Simulation summary

Task: estimate the r2SCAN result for LiRh$_{3}$Tc$_{2}$ (Amm2) (no spin).
Answer: ΔE$_{f}$ -0.05 eV atom⁻¹

Task: estimate the r2SCAN+rVV10 result for O$_{5}$STi (P4/n).
Answer: ΔE$_{f}$ -2.24 eV atom⁻¹
Experiment gives O5STi (phase not stated) a formation enthalpy of -1637 kJ/mol (298 K).

Task: estimate the r2SCAN result for As$_{5}$Sb$_{3}$Si$_{4}$Zn$_{4}$ (P1).
Answer: ΔE$_{f}$ -0.16 eV atom⁻¹

Q: What does r2SCAN give for HgMoO$_{4}$ (C2/c)?
A: The ΔE$_{f}$ is -1.58 eV atom⁻¹.

Q: What does r2SCAN give for Cs2Nb3TcO12 (P21)?
A: The ΔE$_{f}$ is -2.49 eV atom⁻¹.

Q: What does r2SCAN+rVV10 give for GeSe$_{4}$Si (I$\bar{4}$)?
A: The ΔE$_{f}$ is -0.40 eV atom⁻¹.

Q: What does PBEsol give for Au$_{2}$Si$_{2}$Y (I4/mmm)?
A: The ΔE$_{f}$ is -0.65 eV atom⁻¹.

Q: What does LDA give for K$_{12}$S$_{12}$SiTi$_{2}$ (P$\bar{4}$2$_{1}$c)?
A: The ΔE$_{f}$ is -1.31 eV atom⁻¹.